Calculated properties

r²SCAN run on B7NSb6 in R3 finished: density ρ = 6.133 g/cc, nearest-neighbor distance averaged over all atoms = 2.017 Å, cell parameter a = 9.390 Å, cell length c = 8.726 Å, average distance from the Sb site to its 4 nearest neighbors = 2.287 Å
LDA run on V6PtSi in Pm-3 finished: formation enthalpy = -0.48 eV per atom
LDA run on Cu3TaSSe3 in R3m finished: computed bandgap = 1.58 eV
SCAN run on LaYGaSi in Amm2 finished: N(E) within ~0.2 eV of EF = 0.742 states/eV per atom, ⟨vF⟩ = 2.831 10⁵ m/s
r²SCAN run on C15 NbCr2 in Fd-3m, +1.5% biaxial strain in the (001) plane (remark: without LO-TO splitting) finished: highest optical phonon frequency at Γ = 402 cm⁻¹
GGA-PBEsol run on ordered Zn2Se0.5S0.5Po in I-4 finished: lowest zone-center optical phonon frequency (negative if imaginary) = 48.28 cm⁻¹
BEEF-vdW run on Ta2Pd3Ag in P4mm finished: formation enthalpy = -0.16 eV per atom
HSE run on Rb2In2PbSn in P4mm finished: modulus of rigidity (Hill average) = 9.17 GPa, VRH Young's modulus = 23.36 GPa, second-order elastic constant C11 = 36.50 GPa, second-order elastic constant C12 = 20.33 GPa, second-order elastic constant C13 = 8.16 GPa, second-order elastic constant C33 = 20.86 GPa
mBJ run on ordered Cd0.5Mg0.5S0.5Te0.5 in Pmm2 finished: computed bandgap = 2.07 eV
GGA-PBEsol run on Mn2PtGe in P4/mmm, -3.6% strain along the [100] axis, no transverse cell relaxation finished: lowest zone-center optical phonon frequency (negative if imaginary) = 137.9 cm⁻¹
r²SCAN run on ordered Al0.25In0.25Ga0.5OF in Amm2 finished: formation enthalpy = -2.53 eV per atom
GGA-PBEsol run on Fr2K2OCl2 in I4/mmm finished: second-order elastic constant C33 = 22.25 GPa, second-order elastic constant C44 = 1.71 GPa, VRH Poisson's ratio = 0.324